Simulation summary

[r2SCAN with spin–orbit coupling] Pd12 Pt3 Rh1 [P4/mmm]: orbital moments (spins along c, Rh) = 0.121 μB, orbital moments (spins along a, Rh) = 0.113 μB
[r2SCAN with spin–orbit coupling] Cr1 Pt1 Rh4 [Pmmm]: orbital moments (spins along b, Cr) = 0.013 μB, orbital moments (spins along a, Cr) = 0.018 μB
[r2SCAN with spin–orbit coupling] Cd2 I6 Mn1 [P-31m]: orbital moments (spins along [0.94 0 1], Mn) = 0.026 μB, orbital moments (spins along [−0.94 0 1], Mn) = 0.026 μB
[r2SCAN with spin–orbit coupling] Co8 Mn1 Sc3 [R3m]: orbital moments (spins along c, Mn) = 0.016 μB, orbital moments (spins along a, Mn) = 0.015 μB